DFT results

RhAsP (P21/c) | r2SCAN + SOC (remark: The undoped crystal's own electrons and holes change the coefficient by 10 μV/K or more up to 10¹⁸ per cm³ at 600 K and up to 10¹⁹ at 900 K, and the second set's often at heavier doping and lower temperature too. Those values hang on the gap, and on giving electrons and holes the same relaxation time. r2SCAN usually makes a gap too narrow. HSE06 gives these bands a gap of 0.87 eV) | S (undoped, 300 K) 691 μV K⁻¹ | S (undoped, 600 K) 339 μV K⁻¹ | S (undoped, 900 K) 230 μV K⁻¹
VPd2 (Immm), at 300 K | r2SCAN (remark: metallic, and in good metals electrons carry most of the heat; the lattice part leaves out scattering by electrons, so may be too high) | Wiedemann–Franz estimate of κe at room temperature 45 W/(m K) | κL 10 W/(m K) | κL (isotopically pure) 10 W/(m K) | lattice thermal conductivity at a grain size of 100 nm 7.8 W/(m K) | lattice thermal diffusivity 3.7 mm²/s | isochoric heat capacity Cv 2.72 MJ/(m³ K) | anharmonic linewidth/frequency (heat-capacity-weighted, %) 0.94
Mg₆S₈Zr (Fm3̄m), n-type carriers | r2SCAN + SOC | peak relaxation-time-normalized power factor at room temperature 27 ×10¹⁰ W/(m K² s) | peak relaxation-time-normalized power factor at 600 K 48 ×10¹⁰ W/(m K² s) | peak relaxation-time-normalized power factor at 900 K 60 ×10¹⁰ W/(m K² s)
CaF₆Ni₂ (P3̄1m), at 300 K | r2SCAN+U | median mean free path of heat carriers 20 nm | median group velocity vg of the heat carriers 2.6 km s⁻¹ | median phonon scattering time for heat-carrying modes 6.5 ps
SrSiTeO6 (P312) | r2SCAN (remark: signs depend on the cell's orientation) | d22 coefficient for second-harmonic generation -2.95 pm/V
fairfieldite (Ca₂Mn(PO₄)₂·2H₂O) | r2SCAN+U | ΔEf -2.39 eV/atom
OsPS (P2₁/c), at 300 K | r2SCAN | force from third-order IFCs as % of that from second-order IFCs at classical thermal displacements 9 | Γ_4ph as a percentage of Γ_total for heat-carrying phonons 1 | percentage contribution of tunneling to thermal conductivity 0.00
GeH₂K₃NO₃ (P1̄) | r2SCAN | vibrational free energy at 50 K 106 meV/atom | vibrational free energy at 100 K 103 meV/atom | vibrational free energy at 200 K 91 meV/atom | vibrational free energy at 298 K 71 meV/atom | vibrational free energy at 600 K -23 meV/atom | vibrational free energy at 1000 K -198 meV/atom